Calculated properties

According to CCSD(T)//ωB97X-D3(BJ), the homogeneous gas reaction in which TaHI4 and AlH3 swap ligands to yield TaH2I3 and AlH2I (remark: not checked against measurements) has a ΔH of reaction at 298 K of -13.2 kJ mol⁻¹.
At the DFT-r2SCAN level, zinc-doped InAlP2 (P-4m2) containing 3.4×10²⁰ cm⁻³ of substitutional Zn_Al (3.12% of that sublattice) (ordered alloy, periodic dopants in charge state q = 0, undoped lattice parameters from r2SCAN) (remark: not checked against measurements) shows a mean Δa/a0 (free cell) of -0.005 %, an eigenstrain along the c axis of 0.097 %, a strain normal to the c axis if the cell were allowed to relax of -0.055 %, a Δa/a per unit doping concentration of -0.14 Å^3 and a calculated bandgap variation arising from impurity-induced lattice strain alone of -0.005 eV.
At the LDA on r2SCAN+rVV10 geometries level, a free-standing (101) film of 8 cation layers cut from polar orthorhombic (Pca21) HfO2 (polar axis c, 1×2 cell, with 3 × (OH⁻ added on the positive face and H⁺ added on the negative face) per 73 Å² cell) (remark: not checked against measurements; includes the effect of the field from its faces' net charge; the bare film is only metastable) shows a H2O adsorption energy per pair of charges placed on the faces, relative to the clean slab (negative if exothermic) of -2.920 eV.
At the PBEsol on HSE06 geometries level, the Zn-Zn pair (Zn_Ga–Zn_Ga) in 3C-gallium phosphide (charge -1, spin 1/2, about C2v symmetry, nucleus: P with 4 Ga at 2.36 to 2.38 Å, 7.7 Å from the atom with the most spin, mean of 2 alike) (remark: probably depends on the cell's size) shows an atomic spin population (Voronoi partitioning) of 0.024 electrons.
At the transition-state theory on r2SCAN+rVV10 level, the reaction In (second layer) + Si (top layer) → In (top layer) + Si (second layer) (direct exchange between the top two layers; the two bonded atoms swap places directly, with no adatom or vacancy to help) on clean Si(001)-2x1 with its in-plane lattice constant changed by −3.0% (slab model with a 2.22 nm² lateral cell) (remark: not checked against measurements; the surface rearranged as it relaxed) shows a log10 k_int (k_int in s⁻¹, from an intermediate) at 400 °C of 8.3, a log10 k_int (k_int in s⁻¹, from an intermediate) at 600 °C of 9.5, a log10 k_int (k_int in s⁻¹, from an intermediate) at 800 °C of 10.2 and a log10 k_int (k_int in s⁻¹, from an intermediate) at 1000 °C of 10.7.
At the PBEsol on r2SCAN geometries level, one impact of a neutral 25 eV Ar atom on α-quartz SiO2(0001) with 9.7 geminal silanol groups/nm², dosed with 2.8 HF/nm² (along the surface normal, aiming point 0.1 Å from the uppermost Si atom, trajectory missing H 1.6 Å above the top by 1.57 Å and O 1.6 Å above the top by 1.78 Å, 0 K slab) (remark: not checked against measurements; one trajectory, not a mean) shows an energy of the relaxed post-impact slab and all outgoing species at rest, relative to the initial slab plus the isolated projectile of 1.44 eV.
According to HSE06 ΔSCF on r2SCAN geometries, an O atom (neighbours Zn at 1.91 Å (which has 4 O), In at 2.11 Å (5 O), In at 2.14 Å (5 O); 2.6 Å from the defect) at an O vacancy holding two H (charge 0; as two H on metals; the missing O was bonded to 4 Zn; nearest metals Zn at 1.7 Å, Zn at 2.0 Å, Zn at 2.1 Å, Zn at 2.6 Å and In at 3.1 Å) in a-InZnO (In:Zn = 1:5) (remark: not checked against measurements; a learned potential made the glass) has an O 1s core-level shift (CLS) from the mean O binding energy in the pristine film of 0.18 eV.
According to HSE06 on r2SCAN+rVV10 geometries, polar o-Hf0.5Zr0.5O2 co-doped with cation-site Al (6.25%) and anion-site Cl (3.12%) (stress-free, single Hf15Zr15Al2O62Cl2 special quasirandom structure, lowest-barrier path found without constraints for polarization reversal in 32 formula units) has a calculated band gap (at the transition state) of 5.75 eV.
According to rev-vdW-DF2//r2SCAN+rVV10, the etch reaction AgCl(s) + HI(g) → AgI(g) + HCl(g) of AgCl bulk phase (Fm-3m) (remark: only r2SCAN+rVV10 has a lab check's verdict) has a ΔE_rxn per atom removed (overall reaction) of 1.46 eV.
According to HISS, interstitial O near the SiO2/Si(110) interface (3.2 Å into the amorphous SiO2 from interface 1, bonded to 2 Si at charge 0, bonded to 1 H + 1 Si at charge -2) (remark: one site in one model; shallow levels aren't counted) has a stable charge q for EV ≤ EF ≤ EC of Si of 0.00 e.
According to r2SCAN+rVV10, a surface Cu atom (bonded to 8 Cu, and to C of the adsorbate; level with the adsorbate-free surface's top heavy atom; one of 4 alike) beside reacted Mo(CO)6 (split into C5MoO5 (on Cu) and CO (on Cu)) on adsorbate-free Cu(100) (θ = 0.99 nm⁻²) (remark: other products may be lower) has a Cu-Cu bond length (min) of 2.45 Å, a longest Cu–Cu bond of 2.55 Å and a Cu(surface)-C(adsorbate) bond distance of 2.10 Å.
At the r2SCAN with a full core hole level, a hydroxyl's O at interstitial H (charge +1) in a-GaZnO (Ga:Zn = 5:1) (remark: such values missed their lab check; a learned potential made the glass; some sites include a lasting rearrangement of the glass) shows an O K-edge NEXAFS centroid shift scatter (1σ, N = 33 sites) of 0.28 eV, a per-atom defect-induced shift of the O K-edge centroid, averaged over the 24 O sites coordinated by 2 Ga of 1.06 eV, a ⟨ΔE_centroid⟩ (O K-edge XAS, same atom with defect minus without, mean over the 3 sites bonded to 2 Ga and 1 Zn) of 0.57 eV and a ⟨ΔE_centroid⟩ (O K-edge XAS, same atom with defect minus without, mean over the 4 sites bonded to 1 Ga and 1 Zn) of 0.81 eV.
According to dielectric-dependent r2SCAN hybrid on r2SCAN geometries, interstitial B at the Si core of the basal 90° Shockley partial in hexagonal SiC (silicon carbide) (P6_3mc, no. 186) (4H polytype, Burgers vector 1/3⟨1-100⟩, line along ⟨11-20⟩, glide plane (0001), core structure: glide set, with the double-period reconstruction, one defect per 12.3 Å of line) (remark: the same calculation in r2SCAN missed its lab check in Si; the clean core has a lower form, which was corrected for; the core shifts or is rebuilt, so it depends on the defects' spacing) has a binding energy to the dislocation in charge state +1 (positive = attractive) of 3.31 eV.
According to DFT-r2SCAN, La on Ba's site in rhombohedral BaTiO3 (R3m) has a net atomic charge of La from Bader analysis, defect charge state +1 of 2.20 e.
At the DFT-r2SCAN level, the Be-P pair (Be_Ga–P_N) in alpha-gallium nitride (lowest-energy structure taken separately for each charge) (remark: not checked against measurements) shows a defect relaxation volume for q = 0 of 6.1 Å^3, a strain derivative of the formation energy in charge state 0 under tensile biaxial strain in the (001) plane of -91 meV/%, a dE_f/dε for uniaxial stress ∥ [100] (ε > 0 in tension, q = 0, min. over orientations) of -45 meV/% and a strain derivative of the defect formation energy for uniaxial stress along [100] (tensile strain positive), charge state 0, maximum over defect orientations of -24 meV/%.
According to rev-vdW-DF2, the band of the C-H stretch of CH bonded to two C and Ru (5 modes per cell) at the reacting site after the step Si-H* + RuCp2 → Si-Ru(C5H5)* + CpH on Si(100)-(2×1), with one H on each dimer atom (1.2 nm² cell) (remark: not checked against measurements; the product may have lower forms) has an integrated IR absorption intensity per cell, polarised along the surface normal of 0.5 km/mol.
According to DFT-r2SCAN, an O atom (bonded to 3 Ga; 2.67 Å from the defect) at interstitial H (charge +1; as a hydroxyl; nearest metals Ga at 2.3 Å, In at 2.8 Å, Ga at 3.0 Å, Zn at 3.1 Å and Ga at 3.2 Å) in amorphous mixed oxide of indium, gallium and zinc in the atomic proportions 1:4:1 (remark: not checked against measurements; a learned potential made the glass; includes a lasting rearrangement of the glass; without the cell's charged background, about 0.2 eV higher per unit of positive charge; with the core hole its sign may differ) has an O 1s binding energy shift without final-state effects, relative to the O average in the defect-free film of -0.02 eV and an initial-state chemical shift of the O 1s XPS binding energy from the same atom's defect-free value of 0.04 eV.
At the r2SCAN+rVV10 level, the reaction Si-O + H2 → Si-H + H-O of one molecule with one Si-O bond in amorphous Si40O70 (SiOₓ, x = 1.75) (at one Si–O bond (1.65 Å) chosen for its low-lying transition state, where the attacked Si has 2 O and 2 Si neighbors and the leaving O has 2 Si neighbors and a bond angle of 146°) (remark: this method missed its lab check on reaction energies; the glass is a bond-switching model) shows a reaction free energy ΔG (T = 25 °C, p = 1 bar for each gas) of 1.71 eV, a reaction free energy ΔG (T = 400 °C, p = 1 bar for each gas) of 2.15 eV and a reaction free energy ΔG (T = 900 °C, p = 1 bar for each gas) of 2.75 eV.
According to DFT-r2SCAN, a Ga atom (bonded to 5 O; to 4 O without the defect; 2.57 Å from the defect) at interstitial H (charge -1; as a hydroxyl; nearest metals Zn at 2.3 Å, Zn at 2.5 Å, Ga at 2.6 Å, Ga at 2.6 Å and Zn at 2.7 Å) in amorphous In-Ga-Zn oxide (In:Ga:Zn = 1:3:6) (remark: not checked against measurements; a learned potential made the glass; it may ionize in a larger cell; metals trap two of the electrons, and in HSE06 such forms are almost never as stable as charge +1; without the cell's charged background, about 0.2 eV higher per unit of positive charge; with the core hole its sign may differ) has a Ga 1s binding energy shift without final-state effects, relative to the Ga average in the defect-free film of 0.20 eV and an initial-state chemical shift of the Ga 1s XPS binding energy from the same atom's defect-free value of -0.12 eV.
At the r2SCAN+rVV10 on rev-vdW-DF2 geometries level, an ordered monolayer of the sulfonic acid C6H6O3S (R-SO3H → RSO3* + ½ H2, R = phenyl) on bare Ir(111) substrate (3.93 molecules/nm², 2 per cell) (remark: not checked against measurements) shows a substrate workfunction (WF) before SAM deposition of 5.64 eV.
According to LAK on r2SCAN geometries, an O atom (bonded to 3 Ga at 1.90 to 2.10 Å) in amorphous In-Ga oxide (In:Ga = 1:5) (defect-free, quenched sample 5) (remark: such values missed their lab check; a learned potential made the glass) has a C_Q(¹⁷O) of -3.23 MHz.
According to PBEsol on r2SCAN geometries, dissolved Nb in MoSi2 (I4/mmm) (rich limits set by the pure elements or spontaneous vacancies, ignoring other compounds) (remark: not checked against measurements; may not be converged with the cell's size; this route is in doubt) has an equilibrium activation energy for diffusion by the interstitial mechanism, relative to its most stable site (Mo-rich limit) of 8.65 eV and an equilibrium activation energy for diffusion by the interstitial mechanism, relative to its most stable site (Si-rich limit) of 10.45 eV.
According to ωB97M-V//ωB97X-D3(BJ), the gas-phase dissociation Mo(NCMe)2⁺ (rearranged) → Mo(NCMe) + MeCN⁺ (NCMe: acetonitrile) (remark: not checked against measurements; unsure, as CCSD(T) disagrees) has a ΔE_diss(0 K) of 8.46 eV.
At the DFT-r2SCAN level, substitutional Mn on the Y site in cubic Y2O3 (Y site surrounded by 6 O atoms averaging 2.28 Å away, m_tot(q = 0) = 4 μB, m_tot(q = -1) = 5 μB) shows a ΔQ (0/-1) of 2.93 amu^½ Å and a ΔR_max between charge states 0 and -1 of 0.28 Å.